ωB97M-V//ωB97X-D3(BJ) gives the gas-phase dissociation AlCl2(NEtMe) → AlCl(NEtMe) + Cl (remark: not checked against measurements) a bond dissociation energy (BDE) at 0 K of 5.20 eV.
transition-state theory on ωB97M-V//r2SCAN+rVV10 predicts that the reaction [C4H9O3P]H* + Hf(NMe2)4 → [C4H9O3P]Hf(NMe2)3* + HNMe2 (Hf(NMe2)4 = tetrakis(dimethylamido)hafnium) at a full inhibitor layer of butylphosphonic acid (bound by BuPO3H2 + OH* → PC4H10O3* + H2O; 5.4 per nm²), less one molecule per cell, on amorphous Al2O3 with 7.2 OH per nm² (1.11 nm² cell, gas at 10 Pa) (remark: not checked against measurements; an upper limit; one patch of a glass that a learned potential made; the reference layer relaxed to a lower form; the slab has a lower form; with estimated vibrations) has a log10 of the site-normalised net rate (s⁻¹) at 150 °C, parallel reactions not considered of 4.1, a log10 of the site-normalised net rate (s⁻¹) at 250 °C, parallel reactions not considered of 4.1 and a log10 of the site-normalised net rate (s⁻¹) at 350 °C, parallel reactions not considered of 4.0.
DFT-HSE06 gives nitrogen substituting for oxygen (N_{O}) in ordered Hf0.5Zr0.5O2 (Cmmm) (Wyckoff 4g, CN = 1 (Hf) + 2 (Zr), ⟨d⟩ = 2.10 Å) (remark: a further charge may be stable; not checked against measurements) a highest stable defect charge state of 5 e and a minimum stable charge state of -1 e.
DFT-r2SCAN gives polar orthorhombic (Pca21) Hf0.5Zr0.5O2 with Y on 6.25% of the cation sites and compensating vacancies on 1.56% of the O sites ((001) film at -3% biaxial strain, one quasi-random Hf15Zr15Y2O63 cell, uniform polarization reversal with oxygen crossing the cation planes, through Pbcm) (remark: not checked against measurements) a polarization reversal barrier of 123.1 meV per formula unit, a ΔE(reversed − initial), same dopant site occupancy of 2.4 meV per formula unit and a ferroelectric polarization P_s along c, half of the total reversal 2P_s of 66.0 μC/cm2.
B2GP-PLYP-D3(BJ)//ωB97X-D3(BJ) gives the gas-phase dissociative electron attachment e⁻ + Bi(OtBu) → Bi⁻ + OtBu (remark: not checked against measurements) a thermodynamic threshold (T = 0 K) of 1.36 eV.
r2SCAN with half a core hole gives an O atom (neighbours In at 2.01 Å (which has 4 O), In at 2.08 Å (6 O), In at 2.11 Å (5 O)) in amorphous In-Ga-O with In:Ga = 3:1 (quenched, defect-free, sample ID 2, 1 eV broadening applied, energy calibrant: measured ZnO peak) (remark: such values missed their lab check; a learned potential made the glass) a X-ray absorption onset E_onset at the O K edge (0.25 Mb criterion) of 530.88 eV, an O K-edge XAS centroid (528–548 eV) of 538.56 eV, a X-ray absorption peak energy E_p (O K edge, 1st of 3 peaks) of 533.3 eV, an energy of the 2nd of 3 peaks in the O K-edge XANES of 543.2 eV and an oxygen K-edge NEXAFS peak position (3rd peak out of 3) of 545.3 eV.
CCSD(T)//PBE0-D3(BJ) gives the gas-phase reaction MoO(OEt)4 → MoO(OEt)3 + OEt (remark: not checked against measurements) a ΔH_diss(298 K) of the bond of 285.8 kJ/mol.
PBE0-D3(BJ)//ωB97X-D3(BJ) gives gas-phase ligand exchange between SiF4 and AlCl3 to form SiClF3 and AlCl2F (remark: not checked against measurements; the saddle lies below the separated products) a ΔH‡ (298 K, singlet path, vs. separated reactants) of 20.7 kJ/mol.
DFT-r2SCAN predicts that an O atom (neighbours Ga at 1.84 Å (which has 4 O), Zn at 1.91 Å (4 O), Zn at 1.91 Å (4 O); 3.47 Å from the defect) at an O vacancy holding one H (charge -1; as H on metal; the missing O was bonded to 2 Ga and 1 Zn; nearest metals In at 2.0 Å, In at 2.1 Å, In at 2.4 Å, Ga at 2.8 Å and Ga at 3.5 Å) in non-crystalline InGaZnO4 (remark: such values missed their lab check; a learned potential made the glass; it may ionize in a larger cell; metals trap two of the electrons, and in HSE06 such forms are almost never as stable as charge +1) has a ¹⁷O quadrupole coupling C_Q (eQV_zz/h) of 4.54 MHz and a quadrupolar asymmetry of 0.67.
r2SCAN+rVV10//rev-vdW-DF2 predicts that CHCCH on the Si-terminated (10-12) surface of TaSi2 (remark: the same calculation in rev-vdW-DF2 missed its lab check; the surface itself rearranges) has a formation energy with CH4(g) and H2(g) as reference states of 3.49 eV.
r2SCAN+rVV10 gives an unsupported w-GaN(10-10) film (P6_3mc, 6 cation layers) (in-plane lattice constants optimized, areas taken before relaxation, unpassivated) (remark: the same calculation in HSE06 missed its lab check; the k-mesh can miss a band edge) an IP (bulk VBM, average of both sides) of 6.04 eV.
r2SCAN+rVV10 gives the reaction NMe3 → C3H9N* (in which the surface's N-Si bond parts; NMe3 = trimethylamine) on a-Si3N4 with 4.3 NH2/nm² and 4.3 NH/nm² (in-plane cell area 1.16 nm²) (remark: not checked against measurements; its edge-sharing tetrahedra may be unusually reactive; one patch of a glass that a learned potential made; other bonds change too; the slab has a lower form) a reaction energy to the adsorbed products, relative to the separated reactants of -0.53 eV.
optB88-vdW//rev-vdW-DF2 gives H* + Ta(CH3)Br4* → CH4* + TaBr4* on Al-terminated Al3Ta(110) (remark: this method puts whole depositions too far uphill) a reaction energy at infinite separation of the adsorbed species of -1.43 eV.
rev-vdW-DF2 gives an ordered monolayer of the thiol C12H26S (R-SH → RS* + ½ H2, R = dodecyl) on bare Pt(111) (5 molecules per nm², 1 per cell) (remark: this kind of calculation missed its lab check) a molecular layer thickness, taken as the vertical distance from the uncoated surface's top atom to the layer's top atom, H not counted of 15.1 Å.
scalar-relativistic r2SCAN predicts that a pair of neutral Ni and Mo atoms in vacuum (lowest state found, a positive value means Mo is the positive end of the dipole) has a dipole moment at a separation of 0.25 Å of -0.86 D, a dipole moment at a separation of 0.3 Å of -1.03 D, a dipole moment at a separation of 0.35 Å of 0.19 D, a dipole moment at a separation of 0.4 Å of 0.46 D, a dipole moment at a separation of 0.45 Å of 3.47 D and a dipole moment at a separation of 0.5 Å of 2.78 D.
r2SCAN with HSE06 band edges predicts that gadolinium substituting for titanium (Gd_{Ti}) in anatase O2Ti (I4_1/amd) (remark: a further charge may be stable; this method missed its lab check) has a sole stable charge state of -1 e.
HSE06 ΔSCF on r2SCAN geometries predicts that the nearest metal to an H on metal at interstitial H (charge -1) in amorphous InGaZnO_x (In/Ga/Zn molar ratio 4/2/3) (remark: not checked against measurements; a learned potential made the glass; without the cell's charged background, about 0.2 eV higher per unit of positive charge; some sites include a lasting rearrangement of the glass; most sites probably have a lower form) has an In 3d core-level shift (CLS) averaged over 14 In sites and referenced to the mean In binding energy in the defect-free film of -0.08 eV, an In 3d BE shift vs. the defect-free film's In mean (lowest of 14 In sites) of -0.46 eV, a maximum ΔE_B(In 3d) over 14 In-occupied sites, referenced to the mean for In in the defect-free film of 0.26 eV, an average In 3d binding energy of the 6 sites bonded to 4 O and 1 H minus the average for In in the defect-free film of -0.08 eV, an average In 3d binding energy of the 8 sites bonded to 5 O and 1 H minus the average for In in the defect-free film of -0.09 eV and a Zn 2p core-level shift (CLS) averaged over 7 Zn sites and referenced to the mean Zn binding energy in the defect-free film of -0.06 eV.
DFT-r2SCAN gives Au on Si's site in CoSi2 (Fm-3m) a net Bader charge of gold of -0.55 e, an atomic magnetic moment of gold of 0.0 Bohr magnetons, a trace of the relaxation volume tensor of 8.1 Å3, a minimum Au-Co distance of 2.41 Å and a minimum Au-Si distance of 2.72 Å.
DFT-r2SCAN predicts that Au3In3Sr (Pmmn) (r²SCAN geometry, a < b < c setting) has a ballistic-limit conductance per cross-sectional area, current crossing the (111) plane of 0.447 ×10¹⁵ S/m².
ωB97M-V//r2SCAN+rVV10 predicts that the reaction MoO2Cl* + H2 → MoHO2* + HCl on amorphous MoO3 with 4.1 OH per nm² (a model of molybdenum's native oxide), carrying the product of O-H* + MoO2Cl2 → O-MoO2Cl* + HCl (in-plane cell area 1.46 nm²) (remark: not checked against measurements; an approximate top, which may be no true saddle; one patch of a glass that a learned potential made; the precursor's own reaction is doubtful) has a TS energy relative to separated reactants of 1.30 eV.
BEEF-vdW on rescaled rev-vdW-DF2 geometries predicts that the Ag_Co defect 0.9 Å beneath the Co/Si-terminated (100) surface of CoSi (off-site relaxation of Ag) (remark: the same calculation in rev-vdW-DF2 missed its lab check on pure metals; the clean slab may be magnetic) has a substitution energy of Ag for Co relative to solid Ag and ferromagnetic bulk Co of 1.33 eV.
r2SCAN-D4//PBE0-D3(BJ) predicts that the gas-phase reaction Cd(NMe2)2 → Cd(NMe2) + NMe2 (remark: not checked against measurements) has a ΔH_diss(298 K) of the bond of 177.1 kJ/mol.
DFT-r2SCAN predicts that O_i in a-In-Ga-O (In:Ga = 1:5) (at a site where it rests at charge 0 as a peroxide ion, with O bonded to Ga at 1.94 Å, Ga at 1.95 Å, and O bonded to Ga at 1.94 Å) (remark: a learned potential made the glass; not checked against measurements, and a related check on crystals missed; the RPA puts such levels lower in energy; one site in one model; includes a lasting rearrangement of the glass) has an E_CBM - E(-2/0) of 1.09 eV.
DFT-PBEsol predicts that Al/F co-substituted polar orthorhombic HfO2, Al at 6.25% of the cation sublattice and F at 3.12% of the anion sublattice (fully relaxed, one Hf30Al2O62F2 special quasirandom structure (SQS), single-domain, x_1 along the long axis and x_3 along P, with P referenced to fluorite) (remark: not checked against measurements) has an elastic tensor component C11 of 338 GPa, an elastic tensor component C22 of 380 GPa, an elastic tensor component C33 of 382 GPa, an elastic tensor component C23 of 131 GPa, an elastic tensor component C13 of 98 GPa and an elastic tensor component C12 of 131 GPa.